ωB97M-V//ωB97X-D3(BJ) gives the gas-phase dissociative electron attachment e⁻ + 1-C6H12 → CH3CH2CHCH2CHCH2⁻ + H (parent molecule: 1-hexene) (remark: not checked against measurements) a thermochemical threshold energy at 0 K of 4.05 eV.
r²SCAN-D4//ωB97X-D3(BJ) predicts that the gas-phase dissociative electron attachment e⁻ + Htfac → tfac + H⁻ (parent molecule: trifluoroacetylacetone (enol), tfac: the neutral radical of the trifluoroacetylacetonato ligand) (remark: not checked against measurements) has a thermochemical threshold energy at 0 K of 3.29 eV.
r²SCAN-D4//ωB97X-D3(BJ) predicts that the electron-impact fragmentation of MnH$_{2}$ gas into the cation MnH⁺ and the atomic anion H⁻ (remark: not checked against measurements) has a thermochemical threshold energy at 0 K of 9.32 eV.
r²SCAN-D4//ωB97X-D3(BJ) predicts that gas-phase AlCl₂⁺ production via e⁻ + AlCl₂(SH) → AlCl₂⁺ + SH + 2e⁻ (remark: not checked against measurements) has a thermochemical threshold energy at 0 K of 11.81 eV.
PBE0-D3(BJ)//ωB97X-D3(BJ) gives dissociative electron attachment to gas-phase MoF$_{3}$(NH$_{2}$) yielding MoF$_{2}$(NH$_{2}$)⁻ + F (remark: not checked against measurements; a ground state's spin is unsure) a thermochemical threshold energy at 0 K of 3.87 eV.
PBE0-D3(BJ)//ωB97X-D3(BJ) predicts that the reaction SnS$_{2}$(g) + e⁻ → SnS⁺(g) + S(g) + 2e⁻ (remark: not checked against measurements) has a thermochemical threshold energy at 0 K of 11.54 eV.
r²SCAN-D4//ωB97X-D3(BJ) predicts that the gas-phase dissociative electron attachment e⁻ + HfCl3(OAc) → HfCl3⁻ + OAc (remark: not checked against measurements) has a thermochemical threshold energy at 0 K of 4.24 eV.
CCSD(T)//ωB97X-D3(BJ) predicts that the gas-phase dissociative ionization e⁻ + N2 → N⁺ + N + 2 e⁻ (parent molecule: nitrogen) has a thermochemical threshold energy at 0 K of 24.06 eV.